Computed values

formula, space group, case, theory, remark, result
Ta2Mo, P-3m1, -, HSE06, doubtful: it includes the strain energy of another functional's geometry, E_form -0.11 eV atom⁻¹
MoPt3, P6_3/mmc, -, LDA, -, V/N 14.7 Å3/atom
In8Si3GeO4, C2, -, PBEsol, -, V/N 21.2 Å3/atom
Zr2W2C3, R-3m, "Hf substituting for W, 1 in 8", r2SCAN, -, length of lattice vector a 3.197 angstrom; c-axis lattice parameter 30.58 angstrom; avg. dopant–NN distance (3 neighbors) 2.222 angstrom; per-atom volume change ΔV/V_0 1.769 %